Eu6TeO12 (space group R-3)
functional: HSE06
theoretical band gap: 3.21 eV

orthorhombic FrCeZnTe3 (space group Cmcm)
functional: HSE06
theoretical band gap: 2.29 eV